{"formula": "AB-type thermal ALD of Rh on the Rh(211) surface (A = Rh(hfac)(CO)2, B = B2H6)", "case": "doses: 10 Pa for 2 s then 100 Pa for 10 s, with 5 s purges, hfac: hexafluoroacetylacetonate", "xc": "a mean-field microkinetic model on r2SCAN+rVV10//rev-vdW-DF2 (worse than guessing on published processes)", "remark": "this model missed its lab check; every site acts as a step edge in the model; the precursor already loosens a ligand as it lands; the model has no sink for the precursor's carbon, so any that stays limits growth; saturation is unsure, as dense layers rebuild the surface; the slab's lower magnetic state isn't used; no growth of Rh, with solid B13C2 favoured; that may be false, as this functional puts deposition too far uphill", "net Rh growth per cycle (100 °C) [atoms/nm²]": 0.0085}